Computed values

gas-phase dissociation AsH(NHMe)2 → As(NHMe)2 + H by B2GP-PLYP-D3(BJ)//ωB97X-D3(BJ) (remark: not checked against measurements) => bond dissociation energy (BDE) at 0 K 2.85 eV